First-principles data

crystal	symmetry	case	method	remark	result
the intrinsic stacking fault on (111) in a random zinc-blende CdTe0.667Se0.333 alloy	-	without segregation	HSE06 on r²SCAN geometries	the same calculation in r2SCAN missed its lab check	stacking fault energy 6.2 mJ/m²
bare W(110)	-	reaction [C8H18O3P]* + Mo(CO)6 → [C8H18O3P]Mo(CO)5* + CO at a full inhibitor layer of octylphosphonic acid (bound by OctPO3H2 → PC8H18O3* + ½ H2; 5.4 per nm²), less one molecule per cell,, 1.48 nm² cell, gas at 10 Pa	transition-state theory on r²SCAN+rVV10	not checked against measurements; from a constrained structure, not a true saddle; the final products' energy is unknown; the reference layer relaxed to a lower form; with estimated vibrations	lg(r_net / s⁻¹) per site, competing pathways excluded, T = 150 °C -57.9; lg(r_net / s⁻¹) per site, competing pathways excluded, T = 250 °C -47.3; lg(r_net / s⁻¹) per site, competing pathways excluded, T = 350 °C -40.1
amorphous indium gallium zinc oxide with an atomic ratio of In:Ga:Zn = 3:1:1	-	O atom (bonded to 3 In and 1 Zn; 2.37 Å from the defect) at interstitial H (charge -1; as a hydroxyl; nearest metals In at 2.7 Å, In at 2.8 Å, In at 2.9 Å, Ga at 2.9 Å and Zn at 3.1 Å)	HSE06 on r²SCAN geometries	such values missed their lab check; a learned potential made the glass; it may ionize in a larger cell; metals trap two of the electrons, and in HSE06 such forms are almost never as stable as charge +1; includes a lasting rearrangement of the glass	¹⁷O quadrupolar coupling constant C_Q 4.93 MHz
RuAl	Pm-3m	step along [1-10] on the (110) surface, unreconstructed, one layer high	r²SCAN+rVV10 on rescaled PBEsol geometries	this method missed its lab check; not converged with the slab's thickness or the k-mesh	formation energy per unit step length extrapolated to the non-interacting step limit from terrace widths between 6.0 and 14.9 Å 48.8 meV/Å
gaseous InMe2(OtBu)	-	name: (tert-butoxo)dimethylindium	binary-encounter-Bethe (BEB) theory on Hartree-Fock orbitals with an ωB97M-V threshold	not checked against measurements	peak electron-impact TICS 22.0 Å²; incident electron energy at maximum ionization cross section 78 eV
MgCl2(10-14)	-	reaction Mg* + Cl* + H(Me2amd)(g) → Mg(Me2amd)* + HCl(g) (Me2amd = N,N'-dimethylacetamidinate) at a top Mg atom (originally bonded to 5 Cl), 1.56 nm² cell	HSE06-D3(BJ)//r²SCAN+rVV10	not checked against measurements	reaction energy of the ligand uptake step 0.41 eV
InGaZnO4 (amorphous)	-	O atom (bonded to 2 In, 1 Ga and 1 Zn at 1.89 to 2.27 Å), quenched structure 7, no defects	r²SCAN with semicore states	such values missed their lab check; a learned potential made the glass	¹⁷O quadrupolar coupling constant C_Q -1.65 MHz
Ir	Fm-3m, No. 225	free-standing 1.11 nm thick (111) film, 5 ML thick	PBEsol on rescaled r²SCAN geometries	-	Fermi-level DOS per atom 1.12 states/(eV atom)
Cu(100), with half a layer of Cl in fourfold hollows (c(2×2))	-	reaction Cl* + BuSH → SBu* + HCl (BuSH = butanethiol), surface cell area 1.01 nm², p = 10 Pa	transition-state theory on rev-vdW-DF2//r²SCAN+rVV10	not checked against measurements	Arrhenius activation energy for product desorption into the gas phase at 250 °C 0.19 eV; 250 °C desorption rate constant of the gaseous product, as log10(k/s⁻¹) 12.4
elementary step SiH2OCH(CH3)2* + * → SiHOCH(CH3)2* + H* on C54-TiSi2(111) with Si termination	-	-	optB88-vdW//rev-vdW-DF2	the same calculation in rev-vdW-DF2 missed its lab check	Ea from the adsorbed reactant 0.51 eV
amorphous In-Ga-Zn oxide (In:Ga:Zn = 5:1:6)	-	Zn atom (bonded to 4 O; 2.95 Å from the defect) at interstitial H (charge -1; as a hydroxyl; nearest metals Zn at 2.3 Å, Zn at 2.4 Å, Zn at 2.8 Å, Zn at 2.8 Å and In at 2.8 Å)	LAK on r²SCAN geometries	such values missed their lab check; a learned potential made the glass; it may ionize in a larger cell; metals trap two of the electrons, and in HSE06 such forms are almost never as stable as charge +1; includes a lasting rearrangement of the glass	⁶⁷Zn NMR quadrupolar coupling parameter C_Q 25.6 MHz
CaCu2P2	I4/mmm, No. 139	r2SCAN-relaxed structure	DFT (PBEsol)	-	vF (Fermi-surface average) 5.05 ×10⁵ m/s